{"compound": "a-SiO2 (4.1 OH/nm²)", "system": "etch step (*O)SiF3 + CF4(g) → *OCF3 + SiF4(g) (CF4 breaking the last Si-O back bond; once the site has reacted with 2 HF), Si site with initial Si-F bond lengths of 1.56, 1.57 and 1.57 Å and Si-O of 1.60 Å, cleavage of the 1.60 Å bond, 1.45 nm² surface cell", "method": "r2SCAN+rVV10", "remark": "one patch of a glass that a learned potential made; one site of one small amorphous model; the surface is metastable, as it has a lower form", "length of the new O-C bond in the product [Å]": 1.34}